DFT results

DFT-r2SCAN predicts that MgPtAu₄ intermetallic (C2/c) has a formation energy of -0.3 eV per atom.
DFT-r2SCAN predicts that CrPt6Cu5 (Immm) has a sizes of spin moments (with spin-orbit coupling, Cr) of 2.77 μB.
r2SCAN+rVV10 gives KTc₂O₂F₉ (P2/c) a nearest neighbours (Tc–O) of 1.63 Å, a nearest neighbours (Tc–F) of 1.86 Å and a nearest neighbours (K–F) of 2.74 Å.
DFT-r2SCAN predicts that TaNbRhPt (Pmmm) (remark: metallic, and in good metals electrons carry most of the heat) has a bulk over shear modulus of 2.38, a longitudinal sound speed of 5.14 km/s, a transverse sound speed of 2.67 km/s, a mean sound speed of 2.99 km/s, a Debye temperature of 354 K and a minimum lattice thermal conductivity of 0.92 W/(m K).